DFT results

When a Hf_Sc (q = 0) center in ScHfN (P3m1) (27 atoms/cell) is calculated with r2SCAN, the density of states N(E) averaged over approximately E_F ± 0.4 eV is 0.659 states/eV per atom.

We ran TPSS on a neutral Si vacancy (site 2 of 3) in Ca2TiPt3Si4 (P-4m2) (40-atom cell) and found that its density of states N(E) averaged over approximately E_F ± 0.4 eV is 0.511 states/eV per atom.

We ran r2SCAN+rVV10 on an In_Mg center in MgY₃Zn₄ (R3̄m) (1/4 substitution) and found that its density of states N(E) averaged over approximately E_F ± 0.4 eV is 0.544 states/eV per atom.

When a Bᵢ (q = 0) center in Ca₈Sb₅P (I4̄) (28 atoms/cell) is calculated with PBEsol, the density of states N(E) averaged over approximately E_F ± 0.4 eV is 0.365 states/eV per atom.

When a Pt_Ni (q = 0) center (site 4 of 4) in Mn₂PtNi₉ (Cmmm) (24 atoms/cell) is calculated with PBEsol, the density of states N(E) averaged over approximately E_F ± 0.4 eV is 1.337 states/eV per atom, the spin polarization ratio near the Fermi energy is -7.86 %, the net spin magnetization integrated over the cell is 21.76 μB and the maximum local spin moment is 3.095 μB.

We ran WC on ZrTaCo₃Ni (R3m) (remark: doubtful: the average over energy may be far from the value at the Fermi level itself, and can even change the other way) and found that its density of states N(E) averaged over approximately E_F ± 0.4 eV is 1.283 states/eV per atom.

We ran PBEsol on La₂RhPtZn₄ (Amm2) (remark: doubtful: it relaxed to a cell whose proportions differ from the given one's by over 8%) and found that its density of states N(E) averaged over approximately E_F ± 0.4 eV is 0.504 states/eV per atom.

We ran HSE06 on SrGaSi (I4₁md) and found that its density of states N(E) averaged over approximately E_F ± 0.4 eV is 0.345 states/eV per atom.